* atomic fluorine on bare m-ZrO2(001), coverage 0.93 per nm²: r2SCAN+rVV10 (remark: the surface is metastable, as it has a lower form; a bond of the surface opens) closest bonding distance of adsorbate F to surface Zr 2.03 Å